| Formula | Case | Theory | Remark | Lower bound on the uptake rate on Mo(110) relative to that on SiO2 at 150 °C, as log10 | Maximum log10 ratio of uptake rates, Mo(110) over SiO2, at 150 °C (upper bound) |
|---|---|---|---|---|---|
| bare Mo(110) vs. a-SiO2 (4.1 OH/nm²) | initial uptake of Mo(CO)6 after the inhibitor CF3COOH (100 Pa; a full layer wherever it stays), gas-phase precursor at a pressure of 10 Pa | transition-state theory on optB88-vdW//r2SCAN+rVV10 (no better than guessing on published processes) | r2SCAN+rVV10 missed its lab check on sticking probabilities; first steps on ideal surfaces, not a film's selectivity; one patch of a glass that a learned potential made; the limits are for a further step that takes 1 s or no time; the slab has a lower form; this approach missed its lab check on selectivity; uptake on Mo(110) is rough | -11.1 | -6.3 |